DFT results

Calculations on a foreign Cu atom on the (111) crystal face of cubic Ir [Fm3̄m] (unreconstructed vicinal (332) surface, close-packed B-type steps (triangular microfacet), terrace width 12.5 Å, one Cu per 8.1 Å of step length, relative to Cu substituting for a surface Ir atom at the terrace center) with GGA-PBEsol (remark: not checked against measurements) yield a site energy of the solute embedded in the step edge in place of one iridium atom of -0.51 eV, a substitutional site energy at a surface-layer Ir position at the step bottom of 0.47 eV, an energy of the adatom site at the step, with the extra Ir atom at its bulk chemical potential of -0.37 eV and a terrace adatom site energy E_site (bulk reference for the extra host Ir atom) of 0.30 eV.
With r2SCAN (VASP), we obtain for Ge-site O substitution at the I3 (T2) fault lying in the (0001) plane of hexagonal Ge [P6₃/mmc] (q = 0, with respect to the same defect in the bulk) (remark: not checked against measurements) a segregation energy in a hexagonally stacked layer 1.2 Å from the fault centre of 0.081 eV, a segregation energy in a cubic-stacked layer 2.1 Å from the fault centre of 0.063 eV, a segregation energy in a cubic-stacked layer 4.5 Å from the fault centre of 0.057 eV, a segregation energy in a hexagonally stacked layer 5.3 Å from the fault centre of 0.089 eV and a segregation energy in a hexagonally stacked layer 11.1 Å from the fault centre of 0.003 eV.